Simulation summary

| Formula | Case | Theory | Remark | Isotropic ⁶⁹Ga hyperfine coupling a [MHz] | Axial ⁶⁹Ga hyperfine coupling b (A∥ = a + 2b) [MHz] |
|---|---|---|---|---|---|
| gallium(III) nitride | Au-on-Ga substitution, charge -1, spin 1/2, about C3v symmetry, nucleus: Ga with 4 N at 1.88 to 1.96 Å, 3.21 Å from the atom with the most spin, mean of 6 alike | HSE06 | the isotropic part lacks core polarization | -4.67 | 0.36 |